Computed values

amorphous Ga-Zn mixed oxide with a molar Ga-to-Zn ratio of 1:1, Ga atom (bonded to 4 O; 3.53 Å from the defect) at an O vacancy holding one H (charge +1; as H on metal; the missing O was bonded to 2 Ga and 1 Zn; nearest metals Ga at 1.8 Å, Zn at 2.0 Å, Ga at 3.1 Å, Ga at 3.5 Å and Zn at 3.6 Å) by HSE06 on r2SCAN geometries (remark: such values missed their lab check; a learned potential made the glass; the sign means little, as η is near 1) → quadrupole coupling C_Q of ⁷¹Ga -8.1 MHz
amorphous In-Ga oxide (In:Ga = 1:2), Ga atom (bonded to 4 O at 1.82 to 1.84 Å), defect-free, quenched sample 8 by r2SCAN (remark: such values missed their lab check; a learned potential made the glass) → quadrupole coupling C_Q of ⁷¹Ga -8.9 MHz, field-gradient asymmetry η 0.71